formula  symmetry  case  method  remark  magnetic moment [Bohr magnetons per atom]
Ag3CrH6  C2/m  -  hybrid DFT (HSE06)  -  0.30
Sc3CoIn2  P4/mmm  10 GPa  PBEsol+SOC  -  0.00
Er2NO  R-3m  -  DFT (r2SCAN)  not the ground state  1.40
Co2VSi2  I4/mmm  fixed Co2ZrSi2 cell  DFT-LDA  -  0.01
Ce4Pt3Au  Pmm2  -  hybrid DFT (HSE06)  -  0.53
Fe2InSi  P4/mmm  -  r2SCAN-L  -  0.48
PuAl3  Pm-3m  +4.5% biaxial strain in the (001) plane, other dimensions held  hybrid DFT (HSE06)  -  0.00
VCu8  I4/mmm  fixed VRh8 cell  hybrid DFT (HSE06)  -  0.41
Mo2Pd3Au3  Pmmn  -  DFT (r2SCAN)  doubtful  0.09
RuVO3  R-3  -  DFT (r2SCAN)  -  0.20
TiMnTe4  P-3m1  biaxially strained by +3% in the (0001) plane, cell otherwise fixed  r2SCAN+rVV10  -  0.52
TaMnNi5Rh  Pmmm  uniaxial strain ∥ [010]: -0.8%  DFT (r2SCAN)  -  0.67
Ti5MoCu4  P4/mmm  -  vdW-DF-C09  -  0.22
FePt2Ni  P4/mmm  uniaxial strain ∥ [100]: -1%  DFT (PBEsol)  -  1.16
FePdNi2N  P4/mmm  -  DFT-LDA  -  0.72
HfTi2Cr2N5  R3m  R3m order with 30% unlike pairs  DFT (r2SCAN)  not the ground state  0.51